DFT results

Task: estimate the LDA result for Cu₃AgBr₄ [P4̄3m].
Answer: energy of mixing ΔE_mix (reference states: CuBr and AgBr, both in space group F4̄3m) 8.548 meV/atom